Computed values

- Cs₄Se₂TeS₃ (#9), P1 configuration, 62% heteroatomic pairs: PET-MAD-S 1.6 (machine-learned potential) (remark: doubtful: a label or description may not fit the structure that was computed) energy difference ΔE with respect to the P1 arrangement having 75% dissimilar-atom pairs -4.197 meV atom⁻¹
- As₅P₃ (#1), P1 configuration, 42% heteroatomic pairs: PET-OMAD-S+D3(BJ) (machine-learned potential) energy difference ΔE with respect to the P1 arrangement having 75% dissimilar-atom pairs -11.69 meV atom⁻¹